Simulation summary

| Crystal | Symmetry | Case | Method | Remark | Result |
|---|---|---|---|---|---|
| Sr2Nb5O9(001) (P4/mmm) on KNbO3(100) (Amm2) | - | - | r2SCAN+rVV10 | this method failed a lab check: work of separation | work of separation 1.16 J/m² |
| I4/mcm Hf2Si(101) on Pna21 MgGeN2(100) | - | - | r2SCAN+rVV10 | - | shortest distance across 1.91 Å; interface dipole -0.391 eV |
| Al5WO9 | P-3, no. 147 | partner: Ni(111) | r2SCAN+rVV10 | - | work of adhesion to Ni(111) by r2SCAN+rVV10 1.66 J/m² |
| P63/mmc Hf(10-10) on Fm-3m ZrN(100) | - | - | r2SCAN+rVV10 | - | work of separation 3.10 J/m²; shortest distance across 2.30 Å; contact potential 1.79 eV |
| Pt(001) on La2O3(0001) (A-type sesquioxide structure) | - | - | r2SCAN+rVV10 | - | spacing 1.97 Å |
| Ta3C2 | Fddd, no. 70 | - | r²SCAN | - | density 14.66 g/cm³; energy above competing phases 52 meV/atom; cohesive energy 8.48 eV/atom; states at Fermi level 0.45 per eV per atom |
| interface of ZnCdSe (Zn fraction 0.5625) with ZnMgSe (Zn fraction 0.1875), pseudomorphic on InP(001) | - | - | HSE06 + spin-orbit coupling | - | electron barrier from the first layer into the second 0.738 eV; hole barrier from the first layer into the second 0.706 eV; calculated first layer's gap 1.78 eV; calculated second layer's gap 3.22 eV |
| TiSi2(111) (Fddd) on MoO3(100) (Pnma) | - | - | r2SCAN+rVV10 | this method failed a lab check: work of separation | work of separation 1.15 J/m² |
| Pb(001)/Ta2C(0001) (anti-CdI2 type) | - | - | r2SCAN+rVV10 | - | work of separation 2.49 J/m²; work of adhesion (at most twice the metal's surface energy) 0.933 J/m²; contact angle 0 degrees; spacing 2.47 Å |
| TiN(100) (Fm-3m) on VIr3(100) (Pm-3m) | - | - | r2SCAN+rVV10 | - | work of separation 3.20 J/m²; shortest distance across 2.03 Å; contact potential -2.43 eV |
| P42/mnm RuO2(100) on Fm-3m CeO2(110) | - | - | r2SCAN+rVV10 with HSE06 band edges | this method failed a lab check: a barrier's change between two metals on one substrate | electron barrier 1.27 eV; hole barrier 2.21 eV |
| PdTe2(0001) (P-3m1) on ZnO2H2(001) (P2_12_12_1) | - | - | r2SCAN+rVV10 | - | shortest distance across 2.30 Å; interface dipole -0.675 eV |
| Rh3InSn | R-3m | partner: GaN(10-10) | r2SCAN+rVV10 with HSE06's edges | - | Schottky barrier for electrons against GaN(10−10) by r2SCAN+rVV10 with HSE06's edges 1.77 eV; Schottky barrier for holes against GaN(10−10) by r2SCAN+rVV10 with HSE06's edges 1.47 eV |
| IrO2–Ge(001) interface | - | - | r²SCAN | - | interface energy -1.20 J/m² |
| VSe2/1L PtTe2 | - | - | r2SCAN+rVV10 with HSE06 band edges | this method failed a lab check: a barrier's change between two contacts, against spectra | electron barrier 0.812 eV; hole barrier -0.161 eV |
| interface of Ge with SiGe (Ge fraction 0.25), pseudomorphic on Si0.5Ge0.5(001) | - | - | HSE06 + spin-orbit coupling | - | electron barrier from the first layer into the second -0.476 eV; hole barrier from the first layer into the second 0.665 eV; calculated first layer's gap 0.681 eV; calculated second layer's gap 0.869 eV |
| NaCl(100) (Fm-3m) on Li3NbO4(100) (I-43m) | - | - | r2SCAN+rVV10 with HSE06 band edges | - | valence offset (film less substrate) 0.0123 eV; conduction offset (film less substrate) 1.21 eV |
| Zr3AlN(001) (Cmcm) on SiC(110) (F-43m) | - | - | r2SCAN+rVV10 | this method failed a lab check: work of separation | work of separation 3.38 J/m² |
| YRh6Ge4 | P-6m2, no. 187 | - | r²SCAN | - | net magnetic moment 0.00 μB/atom |
| Ta3WC3 | R3m, no. 160 | - | r²SCAN | - | shear modulus 183 GPa; Young's modulus 461 GPa |
| R-3 ZnSnF6(11-20) on P42/mnm MgF2(100) | - | - | r2SCAN+rVV10 with HSE06 band edges | - | valence offset (film less substrate) 0.237 eV; conduction offset (film less substrate) -3.07 eV |
| F-43m CuI(110) on I-42d CuAlS2(110) | - | - | r2SCAN+rVV10 with HSE06 band edges | - | valence offset (film less substrate) 0.304 eV; conduction offset (film less substrate) -0.276 eV |
| R-3c TeO3(11-20) on P3121 Te(10-10) | - | - | r2SCAN+rVV10 | - | work of separation 1.23 J/m²; shortest distance across 1.92 Å; interface dipole 1.39 eV |
| R-3 Mo3Te4(01-12) on R-3m RbTmS2(0001) | - | - | r2SCAN+rVV10 | this method failed a lab check: work of separation | work of separation 0.331 J/m² |
| β-Al0.75In0.25GaO3/β-Al1.5Ga0.5O3 on β-Al1.25In0.25Ga0.5O3(010) | - | - | a dielectric-dependent hybrid + spin-orbit coupling | - | electron barrier from the first layer into the second 1.02 eV; calculated first layer's gap 5.62 eV; calculated second layer's gap 6.80 eV |
| Rb3AuO(110) (Pm-3m) on MgCl2(0001) (P-3m1) | - | - | r2SCAN+rVV10 with HSE06 band edges | - | valence offset (film less substrate) 6.43 eV; conduction offset (film less substrate) 0.405 eV |
| SnS(100) (Pnma) on CsPbBr3(010) (Pnma) | - | - | r2SCAN+rVV10 with HSE06 band edges | - | valence offset (film less substrate) 0.283 eV; conduction offset (film less substrate) -0.155 eV |
| TiO2(112) (I4_1/amd) on La4Ti3O12(10-14) (R-3), fit 2 | - | - | r2SCAN+rVV10 | - | work of separation 1.37 J/m²; shortest distance across 1.84 Å; interface dipole 2.01 eV |
| HfRe3CoIr3 (20-21) | P-6m2, no. 187 | - | r²SCAN | - | surface energy 2.52 J/m2 |
| interface of InGaN (In fraction 0.375) with InGaN (In fraction 0.1875), pseudomorphic on In0.375Ga0.625N(10−10) | - | - | HSE06 + spin-orbit coupling | this method failed a lab check: barrier for holes | hole barrier from the first layer into the second 0.00785 eV |
| Zr3P (021) | Pnma, no. 62 | - | GGA-PBEsol | - | work function 3.58 eV |
| MgI2(0001) (P-3m1) on CaAgAs(10-10) (P-62m) | - | - | r2SCAN+rVV10 | - | work of separation 0.344 J/m²; shortest distance across 2.97 Å |